When the gas-phase dissociative electron attachment e⁻ + SnH3(NMe2) → SnH2(NMe2) + H⁻ is calculated with CCSD(T)//ωB97X-D3(BJ) (remark: not checked against measurements), the minimum energy thermochemically required for the reaction at 0 K is 2.30 eV.

We ran ωB97M-V//ωB97X-D3(BJ) on the MoO2Cl⁻ + NH2⁺ ion-pair channel of gas-phase MoO2Cl(NH2) under electron impact (remark: not checked against measurements; a ground state's spin is unsure) and found that its minimum energy thermochemically required for the reaction at 0 K is 12.39 eV.

We ran ωB97M-V//ωB97X-D3(BJ) on the gas-phase dissociative ionization e⁻ + Ta(NtBu)(NH2)2 → Ta(NtBu)(NH2) + NH2⁺ + 2 e⁻ (remark: not checked against measurements) and found that its minimum energy thermochemically required for the reaction at 0 K is 15.64 eV.

We ran ωB97M-V//ωB97X-D3(BJ) on electron-impact ion-pair formation from gas-phase InI3 giving InI2⁺ and I⁻ (remark: not checked against measurements) and found that its minimum energy thermochemically required for the reaction at 0 K is 6.96 eV.

When electron-impact ion-pair formation from gas-phase SiH2Br2 giving SiH2Br⁺ and Br⁻ is calculated with ωB97M-V//ωB97X-D3(BJ) (remark: not checked against measurements), the minimum energy thermochemically required for the reaction at 0 K is 8.37 eV.

When the gas-phase ion-pair formation e⁻ + ZrCl3(OiPr) → ZrCl2(OiPr)⁺ + Cl⁻ + e⁻ is calculated with r2SCAN-D4//ωB97X-D3(BJ) (remark: not checked against measurements), the minimum energy thermochemically required for the reaction at 0 K is 8.38 eV.

We ran r2SCAN-D4//ωB97X-D3(BJ) on the gas-phase ion-pair formation e⁻ + Ir(EtCp)(CO)2 → Ir(CO)2⁻ + EtCp⁺ + e⁻ (remark: not checked against measurements; a ground state's spin is unsure) and found that its minimum energy thermochemically required for the reaction at 0 K is 9.58 eV.

When the ionizing electron–RuCl(OH) collision in the gas phase that yields the RuCl cation, a neutral OH fragment and 2 free electrons is calculated with B2GP-PLYP-D3(BJ)//ωB97X-D3(BJ) (remark: not checked against measurements), the minimum energy thermochemically required for the reaction at 0 K is 11.95 eV.